Simulation summary

* Ni5Si4 (space group P21/m), (11-3) surface, no spin: r2SCAN meta-GGA work function 4.7 eV
* Rh2TiIn (space group I4/mmm), (110) surface: r2SCAN meta-GGA work function 3.9 eV
* Sn2Mn (space group I4/mcm), (101)-oriented surface: r2SCAN meta-GGA work function 4.2 eV
* Cu4Zn (space group I4/mmm), (107) surface: r2SCAN+rVV10 work function 4.8 eV
* Pd5Ba (space group P6/mmm), (20-21)-oriented surface: r2SCAN meta-GGA work function 3.7 eV
* ThGe2 (space group Cmcm), (001)-oriented surface: r2SCAN meta-GGA work function 3.7 eV
* Os4Ta3Li (space group R-3m), (10-11)-oriented surface: r2SCAN meta-GGA work function 4.1 eV
* Fe7Mn2Si3 (space group P21/m), (20-1)-oriented surface: r2SCAN meta-GGA work function 4.5 eV
* Tc4Ti2Sc (space group R-3m), (02-21)-oriented surface: r2SCAN meta-GGA work function 3.6 eV
* Ru4Si3 (space group Pnma), (102)-oriented surface: r2SCAN meta-GGA work function 4.7 eV
* AuMo2Ti (space group P42/mmc), (111)-oriented surface: r2SCAN meta-GGA work function 4.1 eV
* MnIrGa (space group P63/mmc), (11-20) surface: r2SCAN meta-GGA work function 4.7 eV